{"compound": "amorphous SiO2 with 4.1 OH/nm²", "system": "band of the Si-Cl stretch of Cl bonded to Si (mixed with the skeletal bend at Si bonded to two C, Cl and O; one mode per cell) at the reacting site after the step O-H* + SiMe3Cl → O-SiMe2Cl* + CH4, simulation cell of 1.5 nm²", "method": "PBEsol", "remark": "not checked against measurements; one small patch, and a learned potential made the glass; the product may have lower forms; less sure, as it couples to atoms that were held", "IIR per cell (E ⊥ surface) [km/mol]": 1.1}
{"compound": "NH2/NH-terminated β-Si3N4(0001) (6.0 NH2 nm⁻², 6.0 NH nm⁻²)", "system": "band of the symmetric N-H stretch of weakly hydrogen-bonded NH2 bonded to Si (3 modes per cell) at the reacting site after the step N-H* + SiMe3(NMe2) → N-SiMe2(NMe2)* + CH4, simulation cell of 1.5 nm²", "method": "rev-vdW-DF2", "remark": "not checked against measurements; the product may have lower forms", "IIR per cell (E ⊥ surface) [km/mol]": 35}
{"compound": "H/Si(110) (H-capped everywhere but the reacting site)", "system": "band of the bend of H bonded to two Si (one mode per cell) at the reacting site after the step SiH3* → SiH* + H2(g) (at two bonded surface atoms (Si-SiH3 and Si-H)), simulation cell of 1.3 nm²", "method": "PBEsol", "remark": "not checked against measurements; the product may have lower forms", "IIR per cell (E ⊥ surface) [km/mol]": 1.8}